Ag2BaHfS2Se2 (C2, No. 5); HSE (remark: doubtful: it includes the strain energy of another functional's geometry); mixing enthalpy with respect to I222 BaAg2HfSe4 and I222 BaAg2HfS4 3.190 meV per atom